Calculated properties

r²SCAN predicts that a free-standing 0.88 nm thick (100) film of tantalum(III) nitride (Fm-3m, no. 225) (4-layer slab) has a relaxed interlayer spacing d_1,2 (layers numbered from the top) of 2.225 Å, a relaxed interlayer spacing d_2,3 (layers numbered from the top) of 2.284 Å and a relaxed interlayer spacing d_3,4 (layers numbered from the top) of 2.225 Å. r²SCAN gives a free-standing 1.5 nm thick (100) film of triniobium aluminide (Pm-3n, no. 223) (11 atomic planes, Al/Nb termination top and bottom) (remark: magnetic here, unlike the bulk, perhaps spuriously) a relaxed interlayer spacing d_1,2 (layers numbered from the top) of 1.058 Å, a relaxed interlayer spacing d_2,3 (layers numbered from the top) of 1.423 Å and a relaxed interlayer spacing d_3,4 (layers numbered from the top) of 1.303 Å. r²SCAN gives a free-standing 1.41 nm thick (112) film of Al3Hf (I4/mmm) (D022 structure, 6 atomic layers) a relaxed interlayer spacing d_1,2 (layers numbered from the top) of 2.324 Å, a relaxed interlayer spacing d_2,3 (layers numbered from the top) of 2.349 Å and a relaxed interlayer spacing d_3,4 (layers numbered from the top) of 2.348 Å. GGA-PBEsol gives a free-standing 0.79 nm thick (0001) film of cobalt metal (P6₃/mmc, no. 194) (4-atomic-layer slab, ordered Cl adsorption on the top side at a coverage of 9.6 × 10¹⁴ atoms/cm²) a relaxed interlayer spacing d_1,2 (layers numbered from the top) of 1.929 Å, a relaxed interlayer spacing d_2,3 (layers numbered from the top) of 2.023 Å and a relaxed interlayer spacing d_3,4 (layers numbered from the top) of 1.921 Å. r²SCAN gives a free-standing 0.71 nm thick (111) film of gold (Fm-3m, no. 225) (3-atomic-layer slab, ordered F adsorption on the top side at a coverage of 6.8 × 10¹⁴ atoms/cm²) a relaxed interlayer spacing d_1,2 (layers numbered from the top) of 2.341 Å and a relaxed interlayer spacing d_2,3 (layers numbered from the top) of 2.397 Å.